Computed values

formula & symmetry & functional & spin Hall conductivity in r2SCAN with the spin along its own flow [ħ/e S/cm] & spin Hall conductivity in r2SCAN [ħ/e S/cm] \\
\hline
S2SbSc4 & Cmcm & r²SCAN, intrinsic part, bands filled at 300 K & 24 & -54 \\